r2SCAN gives SmAuAs2 in Cmce an absorption of a small sphere in water (400 to 700 nm) of 12 μm²/μm³ and an absorption of a small sphere in water (700 to 1350 nm) of 4.0 μm²/μm³.